DFT results

zinc-blende SiGe, Zn diffusing interstitially, an ordered alloy, path: the lowest for long-range travel, charge 0; DFT-r2SCAN (remark: not checked against measurements); energy barrier to migration with the cell volume changed hydrostatically by -1.5% 1.048 eV; energy barrier to migration with the cell volume changed hydrostatically by +1.5% 1.009 eV; diffusion barrier with -2% equibiaxial strain applied in the (001) plane (most favourable orientation) 1.032 eV; diffusion barrier with +2% equibiaxial strain applied in the (001) plane (most favourable orientation) 0.953 eV; diffusion barrier for the most favourable orientation under uniaxial [110] loading, strain -1% 0.989 eV; diffusion barrier for the most favourable orientation under uniaxial [110] loading, strain +1% 0.960 eV
zircon-type hafnium(IV) silicate, B diffusing interstitially, path: the lowest for long-range travel along one line, charge -1; DFT-r2SCAN (remark: a rival form or path lies close; a doubtful electronic state; not checked against measurements); energy barrier to migration with the cell volume changed hydrostatically by -1.5% 1.132 eV; energy barrier to migration with the cell volume changed hydrostatically by +1.5% 1.477 eV; activation energy for migration under -2% biaxial strain in the (001) plane 0.866 eV; activation energy for migration under +2% biaxial strain in the (001) plane 1.657 eV; diffusion barrier for the most favourable orientation under uniaxial [100] loading, strain -1% 1.185 eV; diffusion barrier for the most favourable orientation under uniaxial [100] loading, strain +1% 1.379 eV
α-aluminum(III) oxide, K diffusing interstitially, path: the lowest for long-range travel within one plane, charge +1; DFT-r2SCAN (remark: a rival form or path lies close; not checked against measurements); energy barrier to migration with the cell volume changed hydrostatically by -1.5% 2.744 eV; energy barrier to migration with the cell volume changed hydrostatically by +1.5% 2.803 eV; activation energy for migration under -2% biaxial strain in the (001) plane 2.327 eV; diffusion barrier for the most favourable orientation under uniaxial [100] loading, strain -1% 2.680 eV; diffusion barrier for the most favourable orientation under uniaxial [100] loading, strain +1% 2.795 eV
rutile germanium(IV) oxide, V_O-mediated N_O diffusion, path: the lowest for long-range travel, charge +1; DFT-r2SCAN (remark: a rival form or path lies close; not checked against measurements); energy barrier to migration with the cell volume changed hydrostatically by -1.5% 2.583 eV; energy barrier to migration with the cell volume changed hydrostatically by +1.5% 2.574 eV; activation energy for migration under -2% biaxial strain in the (001) plane 2.466 eV; activation energy for migration under +2% biaxial strain in the (001) plane 2.615 eV; diffusion barrier for the most favourable orientation under uniaxial [100] loading, strain -1% 2.519 eV; diffusion barrier for the most favourable orientation under uniaxial [100] loading, strain +1% 2.543 eV
C54-titanium disilicide, V_Ti-mediated Sn_Ti diffusion, path: the lowest for long-range travel along one line; DFT-PBEsol (remark: a rival form or path lies close; not checked against measurements); energy barrier to migration with the cell volume changed hydrostatically by -1.5% 4.231 eV; energy barrier to migration with the cell volume changed hydrostatically by +1.5% 3.985 eV; activation energy for migration under -2% biaxial strain in the (001) plane 4.369 eV; activation energy for migration under +2% biaxial strain in the (001) plane 3.750 eV; hopping barrier at ε = -1% under uniaxial stress σ ∥ [100] 4.166 eV; hopping barrier at ε = +1% under uniaxial stress σ ∥ [100] 4.031 eV
baddeleyite-type hafnium(IV) oxide, V_O-mediated N_O diffusion, path: the lowest for long-range travel along one line, charge +1; DFT-r2SCAN (remark: a rival form or path lies close; not checked against measurements); energy barrier to migration with the cell volume changed hydrostatically by -1.5% 2.253 eV; energy barrier to migration with the cell volume changed hydrostatically by +1.5% 2.365 eV; activation energy for migration under -2% biaxial strain in the (001) plane 2.211 eV; activation energy for migration under +2% biaxial strain in the (001) plane 2.315 eV; hopping barrier at ε = -1% under uniaxial stress σ ∥ [100] 2.295 eV; hopping barrier at ε = +1% under uniaxial stress σ ∥ [100] 2.326 eV
diamond cubic elemental silicon [#227], Na diffusing interstitially, path: the lowest for long-range travel, charge +1; DFT-r2SCAN (remark: this method missed its lab check); energy barrier to migration with the cell volume changed hydrostatically by -1.5% 1.232 eV; energy barrier to migration with the cell volume changed hydrostatically by +1.5% 1.168 eV; diffusion barrier with -2% equibiaxial strain applied in the (001) plane (most favourable orientation) 1.247 eV; diffusion barrier with +2% equibiaxial strain applied in the (001) plane (most favourable orientation) 1.141 eV; diffusion barrier for the most favourable orientation under uniaxial [110] loading, strain -1% 1.172 eV; diffusion barrier for the most favourable orientation under uniaxial [110] loading, strain +1% 1.149 eV
anatase titanium(IV) oxide [#141], Li diffusing interstitially, path: the lowest for long-range travel, charge +1; DFT-r2SCAN (remark: not checked against measurements); energy barrier to migration with the cell volume changed hydrostatically by -1.5% 0.578 eV; energy barrier to migration with the cell volume changed hydrostatically by +1.5% 0.553 eV; activation energy for migration under -2% biaxial strain in the (001) plane 0.500 eV; activation energy for migration under +2% biaxial strain in the (001) plane 0.603 eV; diffusion barrier for the most favourable orientation under uniaxial [100] loading, strain -1% 0.507 eV; diffusion barrier for the most favourable orientation under uniaxial [100] loading, strain +1% 0.531 eV
cubic yttrium sesquioxide [#206], V_O-mediated N_O diffusion, path: the lowest for long-range travel, charge +1; DFT-r2SCAN (remark: a rival form or path lies close; not checked against measurements); energy barrier to migration with the cell volume changed hydrostatically by -1.5% 1.527 eV; energy barrier to migration with the cell volume changed hydrostatically by +1.5% 1.400 eV; diffusion barrier with -2% equibiaxial strain applied in the (001) plane (most favourable orientation) 1.528 eV; diffusion barrier with +2% equibiaxial strain applied in the (001) plane (most favourable orientation) 1.231 eV; diffusion barrier for the most favourable orientation under uniaxial [110] loading, strain -1% 1.499 eV; diffusion barrier for the most favourable orientation under uniaxial [110] loading, strain +1% 1.411 eV
3C-SiC [F-43m], H migration by the interstitial mechanism, path: the lowest for long-range travel, charge +1; DFT-r2SCAN (remark: not checked against measurements); energy barrier to migration with the cell volume changed hydrostatically by -1.5% 0.532 eV; energy barrier to migration with the cell volume changed hydrostatically by +1.5% 0.568 eV; diffusion barrier with -2% equibiaxial strain applied in the (001) plane (most favourable orientation) 0.458 eV; diffusion barrier for the most favourable orientation under uniaxial [110] loading, strain -1% 0.504 eV; diffusion barrier for the most favourable orientation under uniaxial [110] loading, strain +1% 0.575 eV
zinc-blende indium monophosphide, Sn diffusing interstitially, path: the lowest for long-range travel, charge +2; DFT-r2SCAN (remark: a rival form or path lies close; this method missed its lab check); energy barrier to migration with the cell volume changed hydrostatically by -1.5% 0.931 eV; energy barrier to migration with the cell volume changed hydrostatically by +1.5% 0.942 eV; diffusion barrier with -2% equibiaxial strain applied in the (001) plane (most favourable orientation) 0.832 eV; diffusion barrier with +2% equibiaxial strain applied in the (001) plane (most favourable orientation) 0.844 eV; diffusion barrier for the most favourable orientation under uniaxial [110] loading, strain -1% 0.865 eV; diffusion barrier for the most favourable orientation under uniaxial [110] loading, strain +1% 0.858 eV
wurtzite AlN [P63mc], In migration by the vacancy mechanism, path: the lowest for long-range travel within one plane, on Al's site, paired with a vacancy of Al, charge -3; DFT-r2SCAN (remark: a rival form or path lies close; not checked against measurements); energy barrier to migration with the cell volume changed hydrostatically by -1.5% 2.361 eV; energy barrier to migration with the cell volume changed hydrostatically by +1.5% 2.421 eV; activation energy for migration under -2% biaxial strain in the (001) plane 2.134 eV; activation energy for migration under +2% biaxial strain in the (001) plane 2.647 eV; diffusion barrier for the most favourable orientation under uniaxial [100] loading, strain -1% 2.233 eV; diffusion barrier for the most favourable orientation under uniaxial [100] loading, strain +1% 2.375 eV
cubic diamond (carbon), F diffusing interstitially, path: the lowest for long-range travel, charge +1; DFT-r2SCAN (remark: a change of spin could lower the barrier; this method missed its lab check); energy barrier to migration with the cell volume changed hydrostatically by -1.5% 3.337 eV; energy barrier to migration with the cell volume changed hydrostatically by +1.5% 3.198 eV; diffusion barrier with -2% equibiaxial strain applied in the (001) plane (most favourable orientation) 3.062 eV; diffusion barrier with +2% equibiaxial strain applied in the (001) plane (most favourable orientation) 2.924 eV; diffusion barrier for the most favourable orientation under uniaxial [110] loading, strain -1% 3.283 eV; diffusion barrier for the most favourable orientation under uniaxial [110] loading, strain +1% 3.364 eV
β-trisilicon tetranitride, Cr diffusing interstitially, path: the lowest for long-range travel along one line, charge +1; DFT-r2SCAN (remark: the supercell may bias an open shell's anisotropy; not checked against measurements); energy barrier to migration with the cell volume changed hydrostatically by -1.5% 0.138 eV; energy barrier to migration with the cell volume changed hydrostatically by +1.5% 0.133 eV; activation energy for migration under -2% biaxial strain in the (001) plane 0.163 eV; activation energy for migration under +2% biaxial strain in the (001) plane 0.113 eV; hopping barrier at ε = -1% under uniaxial stress σ ∥ [100] 0.138 eV; hopping barrier at ε = +1% under uniaxial stress σ ∥ [100] 0.131 eV
low quartz (silicon(IV) oxide), H diffusing interstitially, path: the lowest for long-range travel along one line, charge +1; DFT-r2SCAN (remark: not checked against measurements); energy barrier to migration with the cell volume changed hydrostatically by -1.5% 0.426 eV; energy barrier to migration with the cell volume changed hydrostatically by +1.5% 0.411 eV; activation energy for migration under -2% biaxial strain in the (001) plane 0.442 eV; activation energy for migration under +2% biaxial strain in the (001) plane 0.414 eV; diffusion barrier for the most favourable orientation under uniaxial [100] loading, strain -1% 0.401 eV; diffusion barrier for the most favourable orientation under uniaxial [100] loading, strain +1% 0.382 eV
zinc-blende gallium monoarsenide, H diffusing interstitially, path: the lowest for long-range travel, charge +1; DFT-r2SCAN (remark: this method missed its lab check); energy barrier to migration with the cell volume changed hydrostatically by -1.5% 0.625 eV; energy barrier to migration with the cell volume changed hydrostatically by +1.5% 0.710 eV; diffusion barrier with -2% equibiaxial strain applied in the (001) plane (most favourable orientation) 0.562 eV; diffusion barrier with +2% equibiaxial strain applied in the (001) plane (most favourable orientation) 0.712 eV; diffusion barrier for the most favourable orientation under uniaxial [110] loading, strain -1% 0.631 eV; diffusion barrier for the most favourable orientation under uniaxial [110] loading, strain +1% 0.690 eV
hexagonal La2O3 [P-3m1], H migration by the interstitial mechanism, path: the lowest for long-range travel within one plane, charge +1; DFT-r2SCAN (remark: a rival form or path lies close; not checked against measurements); energy barrier to migration with the cell volume changed hydrostatically by -1.5% 0.458 eV; energy barrier to migration with the cell volume changed hydrostatically by +1.5% 0.475 eV; activation energy for migration under -2% biaxial strain in the (001) plane 0.201 eV; diffusion barrier for the most favourable orientation under uniaxial [100] loading, strain -1% 0.439 eV; diffusion barrier for the most favourable orientation under uniaxial [100] loading, strain +1% 0.511 eV
gold [#225], vacancy-mediated vanadium diffusion on the Au sublattice, path: the lowest for long-range travel; DFT-PBEsol (remark: this method missed its lab check); energy barrier to migration with the cell volume changed hydrostatically by -1.5% 1.270 eV; energy barrier to migration with the cell volume changed hydrostatically by +1.5% 1.160 eV; diffusion barrier with -2% equibiaxial strain applied in the (111) plane (most favourable orientation) 1.265 eV; diffusion barrier with +2% equibiaxial strain applied in the (111) plane (most favourable orientation) 1.200 eV; diffusion barrier for the most favourable orientation under uniaxial [100] loading, strain -1% 1.190 eV; diffusion barrier for the most favourable orientation under uniaxial [100] loading, strain +1% 1.156 eV
face-centered cubic iridium, V_Ir-mediated Mn_Ir diffusion, path: the lowest for long-range travel; DFT-PBEsol (remark: a rival form or path lies close; this method missed its lab check); energy barrier to migration with the cell volume changed hydrostatically by -1.5% 2.540 eV; energy barrier to migration with the cell volume changed hydrostatically by +1.5% 2.387 eV; diffusion barrier for the most favourable orientation under uniaxial [100] loading, strain -1% 2.421 eV; diffusion barrier for the most favourable orientation under uniaxial [100] loading, strain +1% 2.320 eV
aluminium [#225], V_Al-mediated Ag_Al diffusion, path: the lowest for long-range travel; DFT-PBEsol (remark: this method missed its lab check); energy barrier to migration with the cell volume changed hydrostatically by -1.5% 0.617 eV; energy barrier to migration with the cell volume changed hydrostatically by +1.5% 0.566 eV; diffusion barrier with -2% equibiaxial strain applied in the (111) plane (most favourable orientation) 0.608 eV; diffusion barrier with +2% equibiaxial strain applied in the (111) plane (most favourable orientation) 0.528 eV; diffusion barrier for the most favourable orientation under uniaxial [100] loading, strain -1% 0.583 eV; diffusion barrier for the most favourable orientation under uniaxial [100] loading, strain +1% 0.552 eV
Pt [Fm-3m], Zr migration by the vacancy mechanism, path: the lowest for long-range travel, on Pt's site, paired with a vacancy of Pt; DFT-PBEsol (remark: a rival form or path lies close; this method missed its lab check); energy barrier to migration with the cell volume changed hydrostatically by -1.5% 1.547 eV; energy barrier to migration with the cell volume changed hydrostatically by +1.5% 1.433 eV; diffusion barrier with -2% equibiaxial strain applied in the (111) plane (most favourable orientation) 1.429 eV; diffusion barrier with +2% equibiaxial strain applied in the (111) plane (most favourable orientation) 1.284 eV; diffusion barrier for the most favourable orientation under uniaxial [100] loading, strain -1% 1.449 eV; diffusion barrier for the most favourable orientation under uniaxial [100] loading, strain +1% 1.389 eV
Rh [Fm-3m], Re migration by the vacancy mechanism, path: the lowest for long-range travel, on Rh's site, paired with a vacancy of Rh; DFT-PBEsol (remark: a rival form or path lies close; a doubtful electronic state; this method missed its lab check); energy barrier to migration with the cell volume changed hydrostatically by -1.5% 2.802 eV; energy barrier to migration with the cell volume changed hydrostatically by +1.5% 2.663 eV; diffusion barrier with -2% equibiaxial strain applied in the (111) plane (most favourable orientation) 2.785 eV; diffusion barrier with +2% equibiaxial strain applied in the (111) plane (most favourable orientation) 2.535 eV; diffusion barrier for the most favourable orientation under uniaxial [100] loading, strain -1% 2.689 eV; diffusion barrier for the most favourable orientation under uniaxial [100] loading, strain +1% 2.608 eV
MnP-type nickel monosilicide, V_Ni-mediated Mo_Ni diffusion, path: the lowest for long-range travel along one line; DFT-PBEsol (remark: a rival form or path lies close; not checked against measurements); energy barrier to migration with the cell volume changed hydrostatically by -1.5% 2.629 eV; energy barrier to migration with the cell volume changed hydrostatically by +1.5% 2.309 eV; activation energy for migration under -2% biaxial strain in the (001) plane 2.332 eV; activation energy for migration under +2% biaxial strain in the (001) plane 2.390 eV; hopping barrier at ε = -1% under uniaxial stress σ ∥ [100] 2.445 eV; hopping barrier at ε = +1% under uniaxial stress σ ∥ [100] 2.480 eV
cubic Sc2O3 [Ia-3], B migration by the vacancy mechanism, path: the lowest for long-range travel, on Sc's site, paired with a vacancy of Sc, charge -3; DFT-r2SCAN (remark: a rival form or path lies close; not checked against measurements); energy barrier to migration with the cell volume changed hydrostatically by -1.5% 2.716 eV; energy barrier to migration with the cell volume changed hydrostatically by +1.5% 2.743 eV; diffusion barrier with -2% equibiaxial strain applied in the (001) plane (most favourable orientation) 2.416 eV; diffusion barrier with +2% equibiaxial strain applied in the (001) plane (most favourable orientation) 2.485 eV; diffusion barrier for the most favourable orientation under uniaxial [110] loading, strain -1% 2.690 eV; diffusion barrier for the most favourable orientation under uniaxial [110] loading, strain +1% 2.705 eV
B1 magnesium monoxide, V_Mg-mediated Na_Mg diffusion, path: the lowest for long-range travel, charge -3; DFT-r2SCAN (remark: the pair may not be bound; a rival form or path lies close; not checked against measurements); energy barrier to migration with the cell volume changed hydrostatically by -1.5% 1.818 eV; energy barrier to migration with the cell volume changed hydrostatically by +1.5% 1.699 eV; diffusion barrier with -2% equibiaxial strain applied in the (001) plane (most favourable orientation) 1.749 eV; diffusion barrier with +2% equibiaxial strain applied in the (001) plane (most favourable orientation) 1.495 eV; diffusion barrier for the most favourable orientation under uniaxial [110] loading, strain -1% 1.743 eV; diffusion barrier for the most favourable orientation under uniaxial [110] loading, strain +1% 1.612 eV
elemental tantalum [#229], N diffusing interstitially, path: the lowest for long-range travel; DFT-PBEsol (remark: this method missed its lab check); energy barrier to migration with the cell volume changed hydrostatically by -1.5% 1.594 eV; energy barrier to migration with the cell volume changed hydrostatically by +1.5% 1.502 eV; diffusion barrier with -2% equibiaxial strain applied in the (110) plane (most favourable orientation) 1.604 eV; diffusion barrier with +2% equibiaxial strain applied in the (110) plane (most favourable orientation) 1.552 eV; diffusion barrier for the most favourable orientation under uniaxial [100] loading, strain -1% 1.553 eV; diffusion barrier for the most favourable orientation under uniaxial [100] loading, strain +1% 1.603 eV
indium gallium zinc oxide [#10], Au diffusing interstitially, with its cations ordered, path: the lowest for long-range travel along one line, charge +1; DFT-r2SCAN (remark: depends on the cell's size; a rival form or path lies close; not checked against measurements); energy barrier to migration with the cell volume changed hydrostatically by -1.5% 0.942 eV; energy barrier to migration with the cell volume changed hydrostatically by +1.5% 1.069 eV; activation energy for migration under -2% biaxial strain in the (001) plane 0.737 eV; activation energy for migration under +2% biaxial strain in the (001) plane 1.292 eV; hopping barrier at ε = -1% under uniaxial stress σ ∥ [100] 0.897 eV; hopping barrier at ε = +1% under uniaxial stress σ ∥ [100] 1.103 eV
wurtzite GaN [P63mc], Ca migration by the vacancy mechanism, path: the lowest for long-range travel within one plane, on Ga's site, paired with a vacancy of Ga, charge -4; DFT-r2SCAN (remark: the pair may not be bound; a rival form or path lies close; not checked against measurements); energy barrier to migration with the cell volume changed hydrostatically by -1.5% 2.114 eV; energy barrier to migration with the cell volume changed hydrostatically by +1.5% 2.213 eV; activation energy for migration under -2% biaxial strain in the (001) plane 2.084 eV; activation energy for migration under +2% biaxial strain in the (001) plane 2.227 eV; diffusion barrier for the most favourable orientation under uniaxial [100] loading, strain -1% 2.047 eV; diffusion barrier for the most favourable orientation under uniaxial [100] loading, strain +1% 2.101 eV
monoclinic zirconium(IV) oxide [#14], Mg diffusing interstitially, path: the lowest for long-range travel, charge +2; DFT-r2SCAN (remark: a rival form or path lies close; not checked against measurements); energy barrier to migration with the cell volume changed hydrostatically by -1.5% 2.685 eV; energy barrier to migration with the cell volume changed hydrostatically by +1.5% 2.425 eV; hopping barrier at ε = -1% under uniaxial stress σ ∥ [100] 2.591 eV; hopping barrier at ε = +1% under uniaxial stress σ ∥ [100] 2.518 eV
alpha-Ti [P63/mmc], Ag migration by the vacancy mechanism, path: the lowest for long-range travel within one plane, on Ti's site, paired with a vacancy of Ti; DFT-PBEsol (remark: a rival form or path lies close; this method missed its lab check); energy barrier to migration with the cell volume changed hydrostatically by -1.5% 0.726 eV; energy barrier to migration with the cell volume changed hydrostatically by +1.5% 0.710 eV; activation energy for migration under -2% biaxial strain in the (001) plane 0.760 eV; activation energy for migration under +2% biaxial strain in the (001) plane 0.619 eV; diffusion barrier for the most favourable orientation under uniaxial [100] loading, strain -1% 0.657 eV; diffusion barrier for the most favourable orientation under uniaxial [100] loading, strain +1% 0.689 eV
cubic zirconium(III) nitride, V_N-mediated O_N diffusion, path: the lowest for long-range travel; DFT-PBEsol (remark: a rival form or path lies close; not checked against measurements); energy barrier to migration with the cell volume changed hydrostatically by -1.5% 3.807 eV; energy barrier to migration with the cell volume changed hydrostatically by +1.5% 3.451 eV; diffusion barrier with -2% equibiaxial strain applied in the (001) plane (most favourable orientation) 3.821 eV; diffusion barrier with +2% equibiaxial strain applied in the (001) plane (most favourable orientation) 2.990 eV; diffusion barrier for the most favourable orientation under uniaxial [100] loading, strain -1% 3.603 eV; diffusion barrier for the most favourable orientation under uniaxial [100] loading, strain +1% 3.495 eV
monoclinic gallium sesquioxide, C diffusing interstitially, path: the lowest for long-range travel along one line, charge 0; DFT-r2SCAN (remark: not checked against measurements); energy barrier to migration with the cell volume changed hydrostatically by -1.5% 1.872 eV; energy barrier to migration with the cell volume changed hydrostatically by +1.5% 1.794 eV; activation energy for migration under -2% biaxial strain in the (001) plane 1.781 eV; activation energy for migration under +2% biaxial strain in the (001) plane 1.812 eV; hopping barrier at ε = -1% under uniaxial stress σ ∥ [100] 1.771 eV; hopping barrier at ε = +1% under uniaxial stress σ ∥ [100] 1.894 eV